compound, case, theory, remark, result
clean Si(001)-2x1 with its in-plane lattice constant changed by −3.0%, "reaction GeH4(g) → GeH3* + H* (dissociative adsorption) at the two atoms of one dimer (bare Si and bare Si), 2.22 nm² cell", transition-state theory on rev-vdW-DF2//r2SCAN+rVV10, r2SCAN+rVV10 missed its lab check on barriers, "log10 of the surface reaction rate constant in s⁻¹, starting from the adsorbed state, at 800 °C 10.2; log10 of the surface reaction rate constant in s⁻¹, starting from the adsorbed state, at 1000 °C 10.5"
SiO2(101) surface (α-cristobalite) bearing 4.9 OH/nm² as single silanols, "reaction O-Mo(NtBu)2(NMe2)* + H2O → O-Mo(NtBu)2(OH)* + HNMe2 (co-reactant's ligand exchange; following O-H* + Mo(NtBu)2(NMe2)2 → O-Mo(NtBu)2(NMe2)* + HNMe2; the grafted Mo is bonded to one O of the surface), 1.63 nm² cell", transition-state theory on rev-vdW-DF2//r2SCAN+rVV10, r2SCAN+rVV10 missed its lab check on barriers; the products lie above the transition state, "log10 of the surface reaction rate constant in s⁻¹, starting from the adsorbed state, at 300 °C 8.0; log10 of the surface reaction rate constant in s⁻¹, starting from the adsorbed state, at 400 °C 8.6"
"clean Si0.5Ge0.5(001)-2×1, strained to the lattice of Si (−2.0%)", "reaction SiH2Cl2(g) → SiHCl2* + H* (dissociative adsorption) at the two atoms of one dimer (bare Si and bare Si), 2.36 nm² cell", transition-state theory on r2SCAN+rVV10, this method missed its lab check on barriers; one random arrangement of the alloy, "log10 of the surface reaction rate constant in s⁻¹, starting from the adsorbed state, at 800 °C 10.6; log10 of the surface reaction rate constant in s⁻¹, starting from the adsorbed state, at 1000 °C 10.8"